DFT results

At the r²SCAN level, B trapped at a vacancy of C in Ti2CN (I41/amd) (B next to 6 Ti, including the vacancy's formation, B taken from α-rhombohedral B, removed C referred to the pure element) (remark: not checked against measurements) shows a solution energy without ZPE correction of 1.03 eV.
At the PBEsol on r2SCAN geometries level, an extra Au atom in amorphous Ir45Ta55 (relaxed from the largest voids, mean over sites) (remark: not checked against measurements; a learned potential made the glass) shows an E_sol (ref. bulk Au) of 0.51 eV and a solution energy at the saddle point of the lowest-barrier hop, relative to bulk Au of 2.27 eV.
At the r²SCAN level, Ir on Mo's site in MoP (P-6m2) (remark: not checked against measurements) shows a heat of solution of iridium (references: bulk Ir and bulk Mo) of 1.68 eV.
According to r²SCAN, Sn_i in Nb2N (P-31m, no. 162) (remark: not checked against measurements; a lower, disordered structure isn't counted; it pushes an atom of N off its site) has a dissolution energy of Sn, referenced to bulk Sn of 8.23 eV.
At the r²SCAN level, an extra Ag atom in amorphous Si3N4 (charge +2, Fermi level at mid-gap, mean over cells' lowest sites) (remark: not checked against measurements; a learned potential made the glass; charge or spin leaves the guest in some cells; the guest binds to a flaw of the glass in some cells) shows an E_sol (ref. bulk Ag) of 3.68 eV and a solution energy relative to an isolated Ag atom of 0.81 eV.
According to r2SCAN+rVV10, one CO molecule in a-TiSi2O6 (lowest-energy solute site in one amorphous cell, centred 3.06 Å from the nearest atom of the solute-free host, minimum solute–host separation r(C–O) = 2.88 Å) (remark: not checked against measurements; a learned potential made the glass) has a gas insertion energy E_ins (w.r.t. the free gas, negative for binding) of -0.33 eV and an E_sol(with ZPE) − E_sol(without ZPE) of 0.03 eV.
According to RPBE on r2SCAN geometries, Pt_Al in OsAl (Pm-3m, no. 221) (remark: not checked against measurements) has a heat of solution of platinum (references: bulk Pt and bulk Al) of 1.66 eV.
At the PBEsol on r2SCAN geometries level, Cr_Al in Ti2AlN (P63/mmc, no. 194) (remark: not checked against measurements) shows a heat of solution of chromium (references: bulk Cr and bulk Al) of 1.89 eV.
According to r²SCAN, Re on Ni's site in Ni2Al3 (P-3m1) (remark: not checked against measurements) has a heat of solution of rhenium (references: bulk Re and bulk Ni) of 2.37 eV.
At the r²SCAN level, F_i in MoC (P-6m2, no. 187) (lowest-energy site, F coordinated by 3 Mo and 6 C, relative to gas-phase F2) (remark: not checked against measurements) shows a solution energy without ZPE correction of 1.99 eV and a dissolution energy including zero-point vibrational energy of 2.08 eV.
According to optB86b-vdW on r2SCAN geometries, Be_Al in TiAl3 (I4/mmm, no. 139) (most favorable crystallographically distinct site) (remark: not checked against measurements) has a heat of solution of beryllium (references: bulk Be and bulk Al) of 0.95 eV.
According to RPBE on r2SCAN geometries, Ag_Ir in IrSi (Pnma, no. 62) (remark: not checked against measurements) has a heat of solution of silver (references: bulk Ag and bulk Ir) of 1.44 eV.